Computed values

MACE-MPA-0 (machine-learned potential) predicts that a neutral vacant germanium site (Vac(Ge)) in Nb6PtGe in Pm-3 (relative to the pure elements, supercell of 32 atoms) has a ΔEf of 3.78 eV.
r2SCAN gives FeCoPt4Ni2 in I4/mmm a DOS within ~0.2 eV of EF of 0.872 states/eV per atom, a spin polarization near EF of -57.44 % and a largest atomic spin magnetic moment of 3.341 Bohr magnetons.